Relaxed structures from a DFT study of interstitial He at the 1/2⟨110⟩ edge dislocation in Al (Fm-3m)

They can include metastable forms and reference structures, such as a clean host or a free molecule. Learned potentials proposed many of the starting structures, and made any amorphous part.

The defect in the dipole's cell (Al744He), relaxed in PBEsol with the first 510 atoms held:
745
Lattice="44.2214 0 0 0.0733 27.8419 2.4589 0 0 9.8355" pbc="T T T"
Al 5.705 1.381 0.748
Al 17.616 1.38 0.744
Al 8.663 1.494 0.717
Al 11.652 1.538 0.703
Al 14.649 1.497 0.713
Al 23.516 1.069 0.798
Al 44.054 1.094 0.795
Al 2.763 1.239 0.775
Al 20.571 1.227 0.774
Al 29.549 7.71 0.784
Al 32.38 7.662 0.786
Al 35.214 7.672 0.785
Al 38.047 7.735 0.78
Al 26.724 7.805 0.781
Al 40.875 7.838 0.775
Al 23.913 7.932 0.781
Al 43.688 7.966 0.775
Al 2.254 8.104 0.787
Al 21.132 8.079 0.795
Al 18.395 8.247 0.841
Al 4.997 8.258 0.827
Al 7.69 8.405 0.917
Al 15.707 8.394 0.939
Al 10.361 8.413 1.019
Al 13.035 8.398 1.031
Al 7.086 3.719 1.524
Al 16.238 3.718 1.517
Al 10.112 3.793 1.476
Al 13.195 3.79 1.47
Al 27.994 3.139 1.628
Al 25.085 3.265 1.61
Al 42.499 3.298 1.605
Al 1.188 3.435 1.587
Al 22.164 3.411 1.589
Al 4.118 3.578 1.564
Al 19.221 3.568 1.561
Al 30.992 10.008 1.591
Al 33.796 9.988 1.591
Al 36.602 10.023 1.591
Al 28.193 10.083 1.593
Al 39.405 10.11 1.591
Al 25.406 10.202 1.598
Al 42.198 10.234 1.595
Al 0.751 10.38 1.605
Al 22.637 10.352 1.61
Al 3.505 10.539 1.625
Al 19.889 10.521 1.634
Al 22.864 17.443 1.628
Al 3.306 17.599 1.646
Al 20.097 17.596 1.641
Al 6.101 17.719 1.649
Al 17.312 17.719 1.646
Al 8.904 17.8 1.65
Al 11.71 17.828 1.65
Al 14.514 17.8 1.649
Al 6.241 10.697 1.658
Al 17.155 10.689 1.668
Al 8.977 10.79 1.696
Al 11.7 10.8 1.716
Al 14.421 10.78 1.704
Al 11.655 6.036 2.095
Al 8.524 6.027 2.199
Al 14.783 6.018 2.173
Al 5.454 5.922 2.335
Al 17.883 5.912 2.322
Al 32.364 5.342 2.441
Al 29.497 5.393 2.436
Al 35.23 5.352 2.439
Al 38.097 5.42 2.431
Al 26.625 5.492 2.425
Al 40.967 5.527 2.42
Al 23.745 5.62 2.411
Al 43.842 5.652 2.407
Al 2.512 5.784 2.388
Al 20.845 5.761 2.386
Al 26.855 12.482 2.41
Al 24.095 12.63 2.425
Al 43.51 12.657 2.426
Al 2.047 12.819 2.445
Al 21.346 12.799 2.448
Al 1.468 26.739 2.443
Al 22.008 26.727 2.445
Al 4.394 26.88 2.424
Al 19.069 26.879 2.423
Al 7.321 27.003 2.404
Al 16.133 27.007 2.401
Al 4.802 12.976 2.467
Al 18.598 12.964 2.473
Al 7.563 13.094 2.491
Al 10.326 13.146 2.512
Al 13.083 13.143 2.515
Al 15.841 13.085 2.497
Al 1.818 19.867 2.466
Al 21.592 19.866 2.459
Al 4.633 19.992 2.464
Al 18.784 19.995 2.46
Al 7.463 20.091 2.46
Al 10.297 20.148 2.455
Al 13.13 20.15 2.454
Al 15.961 20.096 2.456
Al 22.045 1.147 3.245
Al 1.297 1.166 3.244
Al 4.233 1.311 3.221
Al 19.095 1.305 3.219
Al 7.181 1.444 3.191
Al 16.135 1.446 3.186
Al 10.153 1.526 3.166
Al 13.155 1.528 3.164
Al 30.964 7.679 3.245
Al 33.797 7.66 3.245
Al 36.631 7.697 3.241
Al 28.135 7.753 3.241
Al 39.463 7.782 3.236
Al 25.316 7.866 3.239
Al 42.284 7.9 3.233
Al 0.865 8.034 3.237
Al 22.517 8.003 3.244
Al 25.527 14.91 3.235
Al 24.986 0.992 3.268
Al 3.632 8.179 3.261
Al 19.757 8.16 3.271
Al 6.349 8.34 3.325
Al 17.047 8.333 3.343
Al 0.611 15.098 3.266
Al 22.78 15.08 3.26
Al 20.027 15.244 3.281
Al 3.373 15.255 3.282
Al 6.145 15.385 3.292
Al 17.263 15.379 3.293
Al 8.927 15.467 3.3
Al 11.709 15.494 3.305
Al 14.488 15.464 3.302
Al 23.22 22.108 3.301
Al 3.112 22.243 3.283
Al 20.329 22.245 3.282
Al 5.983 22.359 3.272
Al 8.851 22.444 3.263
Al 14.583 22.448 3.261
Al 17.453 22.364 3.269
Al 11.717 22.477 3.258
Al 9.027 8.428 3.433
Al 11.697 8.394 3.499
Al 14.37 8.41 3.452
Al 11.652 3.796 3.923
Al 2.65 3.506 4.036
Al 20.697 3.488 4.035
Al 17.735 3.647 4
Al 5.596 3.651 4.005
Al 8.59 3.769 3.958
Al 14.726 3.768 3.95
Al 32.394 9.991 4.05
Al 35.199 9.999 4.049
Al 38.005 10.061 4.05
Al 26.541 3.199 4.078
Al 23.627 3.337 4.059
Al 43.952 3.366 4.055
Al 29.592 10.04 4.051
Al 26.798 10.138 4.054
Al 40.803 10.168 4.051
Al 24.019 10.274 4.062
Al 43.587 10.305 4.057
Al 21.261 10.434 4.079
Al 2.13 10.458 4.072
Al 4.874 10.62 4.099
Al 18.521 10.609 4.109
Al 15.787 10.747 4.146
Al 7.609 10.757 4.136
Al 24.239 17.359 4.075
Al 1.915 17.529 4.102
Al 21.483 17.522 4.095
Al 4.702 17.663 4.107
Al 18.706 17.662 4.103
Al 7.502 17.765 4.108
Al 10.307 17.821 4.109
Al 13.113 17.821 4.108
Al 15.914 17.766 4.107
Al 1.567 24.467 4.101
Al 21.895 24.46 4.102
Al 4.472 24.598 4.084
Al 18.979 24.6 4.082
Al 7.372 24.71 4.068
Al 16.072 24.715 4.065
Al 10.271 24.779 4.057
Al 13.17 24.782 4.056
Al 10.341 10.801 4.169
Al 13.059 10.794 4.173
Al 10.096 6.039 4.586
Al 13.213 6.032 4.57
Al 6.968 5.985 4.738
Al 16.353 5.978 4.715
Al 19.376 5.836 4.822
Al 3.973 5.853 4.828
Al 11.724 27.094 4.846
Al 33.797 5.339 4.899
Al 28.062 5.438 4.89
Al 30.931 5.361 4.898
Al 36.663 5.38 4.894
Al 39.532 5.47 4.885
Al 25.187 5.554 4.878
Al 42.403 5.588 4.873
Al 1.063 5.718 4.858
Al 22.299 5.689 4.859
Al 28.239 12.423 4.863
Al 25.473 12.552 4.875
Al 42.129 12.58 4.878
Al 0.669 12.738 4.894
Al 22.72 12.714 4.894
Al 3.424 12.899 4.914
Al 19.973 12.884 4.919
Al 6.181 13.042 4.938
Al 17.221 13.032 4.944
Al 22.986 19.793 4.912
Al 3.223 19.931 4.925
Al 20.191 19.933 4.919
Al 6.047 20.046 4.921
Al 17.374 20.05 4.917
Al 8.88 20.126 4.916
Al 14.546 20.129 4.914
Al 11.713 20.156 4.913
Al 23.481 26.648 4.915
Al 2.931 26.811 4.892
Al 20.538 26.804 4.893
Al 5.857 26.946 4.872
Al 17.601 26.947 4.871
Al 8.787 27.05 4.854
Al 14.664 27.054 4.852
Al 8.945 13.128 4.961
Al 14.462 13.121 4.967
Al 11.705 13.151 4.976
Al 8.663 1.494 5.635
Al 11.652 1.538 5.621
Al 14.649 1.497 5.631
Al 23.516 1.069 5.716
Al 44.054 1.094 5.713
Al 2.763 1.239 5.692
Al 20.571 1.227 5.692
Al 5.705 1.381 5.666
Al 17.616 1.38 5.662
Al 29.549 7.71 5.702
Al 32.38 7.662 5.704
Al 35.214 7.672 5.702
Al 38.047 7.735 5.698
Al 26.724 7.805 5.698
Al 40.875 7.838 5.693
Al 23.913 7.932 5.698
Al 43.688 7.966 5.693
Al 2.254 8.104 5.704
Al 21.132 8.079 5.712
Al 4.997 8.258 5.745
Al 24.154 14.994 5.707
Al 1.99 15.178 5.734
Al 21.405 15.164 5.73
Al 4.758 15.325 5.746
Al 18.647 15.317 5.747
Al 21.772 22.178 5.749
Al 4.548 22.304 5.736
Al 18.89 22.308 5.734
Al 7.418 22.407 5.726
Al 16.018 22.412 5.723
Al 10.284 22.468 5.719
Al 13.15 22.47 5.718
Al 18.395 8.247 5.759
Al 7.69 8.405 5.835
Al 7.536 15.433 5.756
Al 15.876 15.428 5.757
Al 10.318 15.488 5.762
Al 13.099 15.486 5.763
Al 10.361 8.413 5.937
Al 13.035 8.397 5.948
Al 15.707 8.394 5.856
Al 7.086 3.719 6.442
Al 16.238 3.718 6.435
Al 10.112 3.792 6.393
Al 13.195 3.789 6.388
Al 27.994 3.139 6.546
Al 25.085 3.265 6.528
Al 42.499 3.298 6.522
Al 1.188 3.435 6.505
Al 22.164 3.411 6.507
Al 4.118 3.578 6.481
Al 19.221 3.568 6.479
Al 30.992 10.008 6.509
Al 33.796 9.988 6.508
Al 36.602 10.023 6.508
Al 28.193 10.083 6.511
Al 39.405 10.11 6.509
Al 25.406 10.202 6.516
Al 42.198 10.234 6.512
Al 0.751 10.38 6.522
Al 22.637 10.352 6.528
Al 3.505 10.539 6.543
Al 22.864 17.443 6.545
Al 20.435 24.532 6.55
Al 5.922 24.658 6.534
Al 17.525 24.662 6.532
Al 8.822 24.752 6.52
Al 11.72 24.79 6.514
Al 14.621 24.756 6.518
Al 19.889 10.521 6.552
Al 6.241 10.697 6.576
Al 17.155 10.689 6.586
Al 8.977 10.79 6.614
Al 11.7 10.8 6.634
Al 14.421 10.78 6.622
Al 3.306 17.599 6.564
Al 20.097 17.596 6.559
Al 6.101 17.719 6.567
Al 17.312 17.719 6.564
Al 8.904 17.8 6.567
Al 11.71 17.828 6.567
Al 14.514 17.8 6.566
Al 23.359 24.385 6.572
Al 3.02 24.534 6.551
Al 11.655 6.036 7.013
Al 8.525 6.027 7.116
Al 14.782 6.018 7.09
Al 17.883 5.912 7.24
Al 38.097 5.42 7.349
Al 26.625 5.492 7.343
Al 40.967 5.527 7.338
Al 23.745 5.62 7.328
Al 43.842 5.652 7.325
Al 2.512 5.784 7.306
Al 20.845 5.761 7.304
Al 5.454 5.922 7.253
Al 26.855 12.481 7.327
Al 24.095 12.63 7.343
Al 43.51 12.657 7.344
Al 4.394 26.88 7.342
Al 19.069 26.879 7.341
Al 7.321 27.003 7.321
Al 16.133 27.007 7.319
Al 10.255 27.081 7.307
Al 13.195 27.084 7.307
Al 32.364 5.342 7.358
Al 29.497 5.393 7.354
Al 35.23 5.352 7.356
Al 2.047 12.819 7.362
Al 21.346 12.799 7.365
Al 4.802 12.976 7.385
Al 18.598 12.964 7.391
Al 7.563 13.094 7.408
Al 10.326 13.146 7.43
Al 13.083 13.143 7.433
Al 15.841 13.085 7.415
Al 1.818 19.867 7.383
Al 21.592 19.866 7.376
Al 4.633 19.992 7.382
Al 18.784 19.995 7.377
Al 7.463 20.091 7.377
Al 10.297 20.148 7.373
Al 13.13 20.15 7.372
Al 15.961 20.096 7.374
Al 1.468 26.739 7.361
Al 22.008 26.727 7.363
Al 4.233 1.311 8.139
Al 19.095 1.305 8.136
Al 7.181 1.444 8.108
Al 16.135 1.446 8.104
Al 10.153 1.526 8.083
Al 13.154 1.528 8.081
Al 24.986 0.992 8.185
Al 22.045 1.147 8.163
Al 1.297 1.166 8.161
Al 30.964 7.68 8.162
Al 33.797 7.66 8.162
Al 36.631 7.697 8.159
Al 28.135 7.753 8.158
Al 39.463 7.782 8.153
Al 25.316 7.866 8.156
Al 42.284 7.9 8.15
Al 0.865 8.034 8.155
Al 22.518 8.003 8.161
Al 3.632 8.179 8.178
Al 19.757 8.159 8.188
Al 6.349 8.34 8.242
Al 25.527 14.91 8.153
Al 0.611 15.098 8.184
Al 22.78 15.08 8.178
Al 20.027 15.244 8.198
Al 3.373 15.255 8.199
Al 6.145 15.385 8.21
Al 17.263 15.379 8.211
Al 8.927 15.467 8.218
Al 11.709 15.494 8.223
Al 14.488 15.464 8.22
Al 23.22 22.108 8.219
Al 3.112 22.243 8.201
Al 20.329 22.245 8.2
Al 5.983 22.359 8.19
Al 8.851 22.444 8.18
Al 14.583 22.448 8.178
Al 17.453 22.364 8.187
Al 11.717 22.477 8.176
Al 17.047 8.334 8.26
Al 9.026 8.428 8.35
Al 11.697 8.394 8.416
Al 14.37 8.41 8.369
Al 11.652 3.796 8.841
Al 17.735 3.647 8.917
Al 5.597 3.651 8.922
Al 8.59 3.769 8.875
Al 14.726 3.768 8.867
Al 26.541 3.199 8.996
Al 23.627 3.337 8.976
Al 43.952 3.366 8.972
Al 2.649 3.506 8.953
Al 20.697 3.488 8.953
Al 29.592 10.04 8.968
Al 32.394 9.991 8.967
Al 35.199 9.999 8.967
Al 26.798 10.138 8.971
Al 38.005 10.061 8.967
Al 40.803 10.168 8.969
Al 24.019 10.274 8.979
Al 43.587 10.305 8.975
Al 21.261 10.434 8.996
Al 2.13 10.458 8.99
Al 4.874 10.62 9.017
Al 18.522 10.609 9.026
Al 24.239 17.359 8.993
Al 1.915 17.529 9.019
Al 21.483 17.522 9.012
Al 4.702 17.663 9.024
Al 18.706 17.662 9.021
Al 7.502 17.765 9.025
Al 10.307 17.821 9.026
Al 13.113 17.821 9.025
Al 15.914 17.766 9.024
Al 1.567 24.467 9.018
Al 21.895 24.46 9.019
Al 4.472 24.598 9.001
Al 18.979 24.6 8.999
Al 7.372 24.71 8.985
Al 16.072 24.715 8.983
Al 10.271 24.779 8.975
Al 13.17 24.782 8.974
Al 15.787 10.747 9.063
Al 7.609 10.757 9.053
Al 10.341 10.801 9.086
Al 13.059 10.794 9.09
Al 10.095 6.039 9.503
Al 13.213 6.032 9.488
Al 16.352 5.978 9.631
Al 19.376 5.836 9.739
Al 3.973 5.853 9.745
Al 6.968 5.985 9.654
Al 33.797 5.339 9.816
Al 28.062 5.438 9.807
Al 30.931 5.361 9.815
Al 36.663 5.38 9.811
Al 39.532 5.47 9.802
Al 25.187 5.554 9.795
Al 42.403 5.588 9.79
Al 1.063 5.718 9.775
Al 22.299 5.689 9.777
Al 28.239 12.423 9.78
Al 25.473 12.552 9.792
Al 42.129 12.58 9.795
Al 0.669 12.738 9.811
Al 22.72 12.714 9.812
Al 3.424 12.899 9.832
Al 19.973 12.884 9.837
Al 22.986 19.793 9.829
Al 3.223 19.932 9.842
Al 20.191 19.933 9.836
Al 6.047 20.046 9.838
Al 17.374 20.05 9.834
Al 8.88 20.126 9.833
Al 14.546 20.129 9.831
Al 11.713 20.156 9.83
Al 23.481 26.648 9.833
Al 2.931 26.811 9.81
Al 20.538 26.804 9.81
Al 5.857 26.946 9.79
Al 17.601 26.948 9.788
Al 8.787 27.05 9.771
Al 11.724 27.094 9.764
Al 14.664 27.054 9.77
Al 6.181 13.042 9.855
Al 17.221 13.032 9.861
Al 8.945 13.128 9.878
Al 14.462 13.122 9.884
Al 11.705 13.151 9.893
Al 24.154 14.994 10.624
Al 21.405 15.164 10.648
Al 7.418 22.407 10.643
Al 16.018 22.412 10.64
Al 10.284 22.468 10.636
Al 13.15 22.47 10.635
Al 1.99 15.178 10.651
Al 4.758 15.325 10.664
Al 18.647 15.317 10.664
Al 7.536 15.433 10.673
Al 15.876 15.428 10.674
Al 10.318 15.488 10.68
Al 13.099 15.486 10.681
Al 21.772 22.178 10.667
Al 4.548 22.304 10.654
Al 18.89 22.308 10.651
Al 17.525 24.662 11.449
Al 8.822 24.751 11.437
Al 11.72 24.79 11.431
Al 14.621 24.756 11.435
Al 23.359 24.385 11.489
Al 3.02 24.534 11.468
Al 20.435 24.532 11.468
Al 5.922 24.658 11.452
Al 10.255 27.081 12.225
Al 13.195 27.084 12.224
Al 32.334 0.709 0.843
Al 35.258 0.708 0.829
Al 29.374 0.812 0.845
Al 38.184 0.811 0.805
Al 26.444 0.929 0.823
Al 41.126 0.962 0.798
Al 30.904 3.049 1.637
Al 33.8 3.016 1.638
Al 36.69 3.062 1.625
Al 39.59 3.169 1.611
Al 31.064 16.994 1.569
Al 33.795 16.992 1.555
Al 36.52 17.035 1.56
Al 28.335 17.104 1.595
Al 39.256 17.147 1.585
Al 25.607 17.272 1.612
Al 42 17.295 1.609
Al 0.534 17.45 1.633
Al 35.1 19.408 2.264
Al 32.404 12.319 2.402
Al 35.189 12.326 2.402
Al 29.625 12.37 2.404
Al 37.972 12.394 2.404
Al 40.746 12.51 2.413
Al 32.417 19.326 2.35
Al 29.768 19.391 2.377
Al 37.781 19.428 2.367
Al 27.092 19.549 2.429
Al 40.506 19.579 2.406
Al 43.256 19.724 2.445
Al 42.771 26.61 2.444
Al 24.366 19.714 2.451
Al 33.871 26.21 2.506
Al 30.83 26.337 2.546
Al 36.837 26.286 2.45
Al 27.883 26.439 2.508
Al 39.832 26.468 2.451
Al 24.942 26.576 2.473
Al 33.796 14.647 3.204
Al 31.035 14.67 3.21
Al 36.559 14.692 3.213
Al 28.275 14.762 3.223
Al 39.322 14.792 3.225
Al 42.077 14.936 3.246
Al 38.815 21.848 3.184
Al 33.795 0.698 3.296
Al 30.856 0.752 3.301
Al 36.723 0.755 3.277
Al 27.913 0.864 3.294
Al 39.656 0.886 3.258
Al 42.591 1.032 3.256
Al 41.645 21.987 3.257
Al 0.272 22.114 3.276
Al 26.115 21.962 3.351
Al 29.086 21.823 3.474
Al 35.419 21.756 3.562
Al 32.169 21.741 3.754
Al 29.7 17.039 4.042
Al 32.432 16.986 4.024
Al 35.152 17.01 4.007
Al 37.892 17.074 4.031
Al 32.353 3.024 4.097
Al 35.244 3.03 4.091
Al 29.448 3.092 4.092
Al 38.139 3.113 4.076
Al 41.043 3.235 4.065
Al 26.972 17.185 4.064
Al 40.629 17.218 4.054
Al 43.375 17.373 4.081
Al 36.961 24.037 4.077
Al 39.976 24.208 4.099
Al 24.813 24.312 4.13
Al 42.898 24.342 4.092
Al 30.714 24.046 4.242
Al 33.841 23.955 4.225
Al 27.75 24.164 4.175
Al 31.105 19.353 4.808
Al 33.78 19.414 4.75
Al 36.433 19.362 4.788
Al 39.145 19.505 4.832
Al 31.014 12.337 4.863
Al 33.797 12.315 4.859
Al 36.58 12.354 4.861
Al 39.36 12.445 4.867
Al 28.439 19.462 4.866
Al 25.738 19.633 4.901
Al 41.875 19.655 4.888
Al 0.426 19.792 4.914
Al 35.366 26.247 4.948
Al 38.344 26.377 4.91
Al 26.416 26.501 4.947
Al 41.307 26.542 4.905
Al 44.233 26.677 4.904
Al 32.355 26.258 4.983
Al 29.358 26.375 4.985
Al 37.471 21.766 5.516
Al 35.257 0.711 5.748
Al 38.189 0.819 5.726
Al 26.447 0.928 5.74
Al 41.124 0.961 5.714
Al 29.654 14.711 5.676
Al 32.415 14.65 5.665
Al 35.177 14.662 5.664
Al 37.942 14.731 5.678
Al 26.899 14.831 5.688
Al 40.701 14.857 5.694
Al 43.454 15.014 5.714
Al 40.257 21.92 5.701
Al 43.083 22.05 5.725
Al 1.698 22.178 5.739
Al 32.324 0.714 5.761
Al 29.384 0.805 5.755
Al 24.657 22.034 5.779
Al 27.584 21.89 5.855
Al 30.604 21.77 6.039
Al 33.857 21.746 6.195
Al 36.69 3.064 6.544
Al 39.591 3.172 6.529
Al 31.067 17.009 6.491
Al 33.787 16.991 6.465
Al 36.524 17.023 6.479
Al 28.337 17.105 6.513
Al 39.265 17.138 6.499
Al 25.608 17.272 6.53
Al 42.003 17.291 6.527
Al 33.798 3.015 6.557
Al 30.901 3.053 6.555
Al 0.535 17.448 6.551
Al 35.432 23.98 6.634
Al 38.486 24.115 6.568
Al 26.277 24.238 6.609
Al 41.45 24.279 6.554
Al 0.129 24.407 6.556
Al 32.262 23.985 6.673
Al 29.226 24.103 6.661
Al 35.092 19.331 7.24
Al 32.443 19.401 7.228
Al 32.404 12.318 7.32
Al 35.189 12.327 7.318
Al 29.624 12.372 7.322
Al 37.972 12.392 7.323
Al 40.747 12.508 7.331
Al 29.777 19.389 7.296
Al 37.813 19.413 7.252
Al 27.095 19.547 7.346
Al 40.519 19.573 7.326
Al 24.368 19.713 7.369
Al 43.265 19.72 7.361
Al 33.857 26.237 7.424
Al 30.851 26.314 7.442
Al 36.858 26.302 7.394
Al 27.882 26.437 7.424
Al 39.827 26.464 7.363
Al 24.945 26.576 7.39
Al 42.77 26.611 7.364
Al 36.278 21.664 7.845
Al 33.795 14.646 8.119
Al 31.033 14.672 8.127
Al 36.561 14.688 8.13
Al 28.274 14.762 8.14
Al 39.323 14.792 8.146
Al 33.794 0.697 8.219
Al 30.844 0.767 8.225
Al 36.72 0.753 8.194
Al 27.91 0.867 8.21
Al 39.656 0.89 8.177
Al 42.591 1.032 8.173
Al 42.078 14.935 8.163
Al 38.921 21.826 8.168
Al 41.69 21.986 8.178
Al 0.28 22.115 8.196
Al 26.112 21.961 8.267
Al 29.072 21.825 8.382
Al 32.094 21.768 8.56
Al 32.428 16.989 8.93
Al 35.157 16.981 8.93
Al 37.891 17.081 8.944
Al 32.352 3.024 9.016
Al 35.245 3.031 9.009
Al 29.447 3.096 9.011
Al 38.138 3.112 8.995
Al 41.044 3.235 8.984
Al 29.701 17.042 8.962
Al 26.973 17.186 8.981
Al 40.627 17.219 8.975
Al 43.375 17.371 8.999
Al 39.98 24.215 9.014
Al 24.812 24.312 9.047
Al 42.902 24.347 9.015
Al 33.693 24.03 9.146
Al 36.968 24.026 9.062
Al 30.693 24.069 9.138
Al 27.743 24.167 9.092
He 34.84 21.761 9.321
Al 33.747 19.339 9.701
Al 31.098 19.36 9.724
Al 36.445 19.37 9.69
Al 31.015 12.338 9.78
Al 33.797 12.315 9.777
Al 36.581 12.353 9.779
Al 39.36 12.446 9.785
Al 28.436 19.463 9.782
Al 39.145 19.501 9.769
Al 25.736 19.632 9.82
Al 41.882 19.652 9.806
Al 0.428 19.794 9.835
Al 38.345 26.385 9.834
Al 41.305 26.544 9.824
Al 44.233 26.678 9.823
Al 35.353 26.238 9.867
Al 32.322 26.293 9.919
Al 29.356 26.383 9.899
Al 26.413 26.504 9.866
Al 29.653 14.706 10.592
Al 32.418 14.655 10.58
Al 35.178 14.661 10.586
Al 37.94 14.737 10.596
Al 26.899 14.831 10.606
Al 40.699 14.861 10.612
Al 43.454 15.015 10.633
Al 40.226 21.919 10.617
Al 37.293 21.763 10.697
Al 24.656 22.033 10.697
Al 43.072 22.051 10.651
Al 1.696 22.179 10.659
Al 27.576 21.891 10.772
Al 30.557 21.781 10.935
Al 33.461 21.709 11.211
Al 35.375 23.87 11.497
Al 38.502 24.135 11.476
Al 26.275 24.239 11.528
Al 41.44 24.276 11.468
Al 0.128 24.406 11.474
Al 32.172 24.046 11.649
Al 29.215 24.109 11.583
